Simulation summary

Crystal, Case, Theory, Remark, Result
low-cristobalite SiO2 (101) facet terminated by single silanols at 4.9/nm², "C atom (in C2H6GaO3; bonded to 3 H and O) of the adsorbed product of the step O-GaMe2* + O3 → O-GaMe(OOOMe)* (earlier: GaMe3 binds at O-H and loses Me as CH4), surface concentration Γ = 0.61 nm⁻²", PBEsol ΔSCF on r2SCAN+rVV10 geometries, "its lab check passed, but had no case like this; the product may have lower forms", "core-level C 1s binding energy (from the vacuum level of the adsorbate-free surface, calibrated to one measured line) 291.44 eV"
clean α-Al2O3(0001) surface, "C atom (bonded to 3 H and C; C-C 1.54 Å) of intact adsorbed Ta(NtBu)(NEt2)3, surface concentration Γ = 0.73 nm⁻²", r2SCAN ΔSCF on r2SCAN+rVV10 geometries, "its lab check passed, but had no case like this; partly dissociated, with a bond stretched by over 18%", "core-level C 1s binding energy (from the vacuum level of the adsorbate-free surface, calibrated to one measured line) 290.43 eV"
bare Mo(110), "C atom (bonded to H and 2 C, and to Mo of the surface; C-C 1.44 to 1.45 Å, C-surface Mo 2.61 Å) of intact adsorbed NiCp2, coverage 0.89 per nm²", r2SCAN ΔSCF on r2SCAN+rVV10 geometries, "its lab check passed, but had no case like this; partly dissociated, with a bond stretched by over 18%; at best metastable, as a reacted form is lower", "core-level C 1s binding energy (from the Fermi level, calibrated to one measured line) 284.45 eV"
clean monoclinic HfO2(-111) slab, "C atom (bonded to 2 O and C, and to O of the surface) of intact adsorbed EtCOOH, surface concentration Γ = 0.76 nm⁻²", r2SCAN ΔSCF on r2SCAN+rVV10 geometries, "its lab check passed, but had no case like this; at best metastable, as a reacted form is lower; a bond of the surface opens", "core-level C 1s binding energy (from the vacuum level of the adsorbate-free surface, calibrated to one measured line) 294.27 eV"